First-principles data

CCSD(T)//ωB97X-D3(BJ) predicts that the AlH⁺ + CF₃⁻ channel in the electron-impact ion-pair dissociation of gas-phase AlH(CF₃) (remark: not checked against measurements) has a thermodynamic energy threshold E_thr at 0 K of 8.38 eV.
PBE0-D3(BJ)//ωB97X-D3(BJ) gives the gas-phase dissociative electron attachment e⁻ + SnH3(iPr) → SnH3⁻ + iPr (remark: not checked against measurements) a thermodynamic energy threshold E_thr at 0 K of 0.61 eV.
B2GP-PLYP-D3(BJ)//ωB97X-D3(BJ) predicts that the gas-phase dissociative electron attachment e⁻ + RuCpH(CO) → RuCp(CO)⁻ + H (remark: not checked against measurements) has a thermodynamic energy threshold E_thr at 0 K of 1.63 eV.
r2SCAN-D4//ωB97X-D3(BJ) gives the gas-phase ion-pair formation e⁻ + Sb(OMe)3 → Sb(OMe)2⁺ + OCH3⁻ + e⁻ (remark: not checked against measurements) a thermodynamic energy threshold E_thr at 0 K of 8.61 eV.
B2GP-PLYP-D3(BJ)//ωB97X-D3(BJ) gives the gas-phase ion-pair formation e⁻ + TeH(NEtMe) → TeH⁻ + NEtMe⁺ (rearranged) + e⁻ (remark: not checked against measurements) a thermodynamic energy threshold E_thr at 0 K of 4.89 eV.
PBE0-D3(BJ)//ωB97X-D3(BJ) gives electron-attachment-induced CF₃ loss from gas-phase Ti(CF₃)Cl₃ giving TiCl₃⁻ (remark: not checked against measurements) a thermodynamic energy threshold E_thr at 0 K of -0.19 eV.
PBE0-D3(BJ)//ωB97X-D3(BJ) gives the gas-phase dissociative ionization e⁻ + IrCp(N2) → IrCp⁺ + N2 + 2 e⁻ (remark: not checked against measurements) a thermodynamic energy threshold E_thr at 0 K of 8.12 eV.
ωB97M-V//ωB97X-D3(BJ) gives the gas-phase dissociative electron attachment e⁻ + SiMe2(NiPr2) → SiMe(NiPr2) + CH3⁻ (remark: not checked against measurements) a thermodynamic energy threshold E_thr at 0 K of 1.91 eV.
CCSD(T)//ωB97X-D3(BJ) predicts that the gas-phase dissociative ionization e⁻ + SiMe2(OH) → SiMe(OH) + CH3⁺ + 2 e⁻ (remark: not checked against measurements) has a thermodynamic energy threshold E_thr at 0 K of 11.98 eV.
B2GP-PLYP-D3(BJ)//ωB97X-D3(BJ) predicts that the gas-phase electron-impact dissociative ionization e + RhF₂ → RhF⁺ + F + 2e (remark: not checked against measurements) has a thermodynamic energy threshold E_thr at 0 K of 13.53 eV.
B2GP-PLYP-D3(BJ)//ωB97X-D3(BJ) gives the gas-phase dissociative ionization e⁻ + AlMePh → AlMe + Ph⁺ + 2 e⁻ (remark: not checked against measurements) a thermodynamic energy threshold E_thr at 0 K of 10.58 eV.
CCSD(T)//ωB97X-D3(BJ) predicts that electron-attachment-induced NCO loss from gas-phase Si(NCO)₃ giving Si(NCO)₂⁻ (remark: not checked against measurements) has a thermodynamic energy threshold E_thr at 0 K of 1.98 eV.
CCSD(T)//ωB97X-D3(BJ) gives the gas-phase ion-pair formation e⁻ + SiF(OEt) → SiF⁻ + OEt⁺ (rearranged) + e⁻ (remark: not checked against measurements) a thermodynamic energy threshold E_thr at 0 K of 10.50 eV.
ωB97M-V//ωB97X-D3(BJ) gives the reaction C₂H₂(g) + e⁻ → CH⁺(g) + CH⁻(g) + e⁻ (parent molecule: acetylene) (remark: not checked against measurements) a thermodynamic energy threshold E_thr at 0 K of 19.24 eV.
ωB97M-V//ωB97X-D3(BJ) gives the gas-phase dissociative ionization e⁻ + SnH3(NEt2) → SnH3 + NEt2⁺ (rearranged) + 2 e⁻ (remark: not checked against measurements) a thermodynamic energy threshold E_thr at 0 K of 7.59 eV.
r2SCAN-D4//ωB97X-D3(BJ) predicts that the electron-induced dipolar dissociation of gaseous C₂F into C⁻ and CF⁺ (parent molecule: fluoroethynyl radical) (remark: not checked against measurements) has a thermodynamic energy threshold E_thr at 0 K of 13.39 eV.
r2SCAN-D4//ωB97X-D3(BJ) predicts that the SiCl⁺ + SiCl₃⁻ channel in the electron-impact ion-pair dissociation of gas-phase Si(SiCl₃)Cl (remark: not checked against measurements) has a thermodynamic energy threshold E_thr at 0 K of 7.14 eV.
CCSD(T)//ωB97X-D3(BJ) gives the gas-phase electron-impact dissociative ionization e + PbCl₃ → PbCl₂⁺ + Cl + 2e (remark: not checked against measurements) a thermodynamic energy threshold E_thr at 0 K of 11.01 eV.
ωB97M-V//ωB97X-D3(BJ) gives non-resonant production of the Ni⁺/F⁻ ion pair by electron impact on gaseous NiF (remark: not checked against measurements) a thermodynamic energy threshold E_thr at 0 K of 8.65 eV.
PBE0-D3(BJ)//ωB97X-D3(BJ) gives the gas-phase dissociative ionization e⁻ + SnH2(NHMe2) → SnH(NHMe2) + H⁺ + 2 e⁻ (remark: not checked against measurements) a thermodynamic energy threshold E_thr at 0 K of 16.30 eV.
r2SCAN-D4//ωB97X-D3(BJ) gives the gas-phase dissociative ionization e⁻ + MoCp(allyl)(CO)2 → Mo(allyl)(CO)2⁺ + Cp + 2 e⁻ (remark: not checked against measurements) a thermodynamic energy threshold E_thr at 0 K of 11.41 eV.
ωB97M-V//ωB97X-D3(BJ) gives the gas-phase dissociative ionization e⁻ + GeH2(thf) → GeH2⁺ (as loosely held pieces) + THF + 2 e⁻ (thf: tetrahydrofuran) (remark: not checked against measurements) a thermodynamic energy threshold E_thr at 0 K of 9.49 eV.
PBE0-D3(BJ)//ωB97X-D3(BJ) predicts that the gas-phase electron-impact dissociative ionization e + SnH₂(OH)₂ → SnH(OH)₂⁺ + H + 2e (remark: not checked against measurements) has a thermodynamic energy threshold E_thr at 0 K of 10.61 eV.
r2SCAN-D4//ωB97X-D3(BJ) gives the gas-phase electron-impact dissociative ionization e + InH₃ → InH₂⁺ + H + 2e (remark: not checked against measurements) a thermodynamic energy threshold E_thr at 0 K of 9.72 eV.
CCSD(T)//ωB97X-D3(BJ) gives Br⁻ production by DEA to gas-phase CClBr₃ with CClBr₂ as the neutral fragment (remark: not checked against measurements) a thermodynamic energy threshold E_thr at 0 K of -1.00 eV.
B2GP-PLYP-D3(BJ)//ωB97X-D3(BJ) predicts that the gas-phase ion-pair formation e⁻ + WF6(SMe2) → WF5(SMe2)⁺ + F⁻ + e⁻ (remark: not checked against measurements) has a thermodynamic energy threshold E_thr at 0 K of 8.34 eV.
ωB97M-V//ωB97X-D3(BJ) gives the gas-phase ion-pair formation e⁻ + RhCp(CO)(PF3) → RhCp(PF3)⁻ + CO⁺ + e⁻ (remark: not checked against measurements) a thermodynamic energy threshold E_thr at 0 K of 14.67 eV.
CCSD(T)//ωB97X-D3(BJ) predicts that the gas-phase ion-pair formation e⁻ + GeH2FCl → GeHFCl⁺ + H⁻ + e⁻ (remark: not checked against measurements) has a thermodynamic energy threshold E_thr at 0 K of 11.30 eV.
r2SCAN-D4//ωB97X-D3(BJ) predicts that the gas-phase ion-pair formation e⁻ + Zr(SiH3)Cl3 → Zr(SiH3)Cl2⁺ (rearranged) + Cl⁻ + e⁻ (remark: not checked against measurements) has a thermodynamic energy threshold E_thr at 0 K of 8.63 eV.
B2GP-PLYP-D3(BJ)//ωB97X-D3(BJ) predicts that the gas-phase dissociative electron attachment e⁻ + AlH2(tBu) → AlH2 + tBu⁻ (remark: not checked against measurements) has a thermodynamic energy threshold E_thr at 0 K of 3.00 eV.
PBE0-D3(BJ)//ωB97X-D3(BJ) predicts that the gas-phase electron-impact dissociative ionization e + CF₃CH₂I → CF₃CHI⁺ + H + 2e (parent molecule: 1,1,1-trifluoro-2-iodoethane) has a thermodynamic energy threshold E_thr at 0 K of 13.04 eV.
PBE0-D3(BJ)//ωB97X-D3(BJ) gives the process In(OAc)₂(g) + e⁻ → In(OAc)(g) + OAc⁺(g, rearranged) + 2e⁻ (remark: not checked against measurements) a thermodynamic energy threshold E_thr at 0 K of 9.86 eV.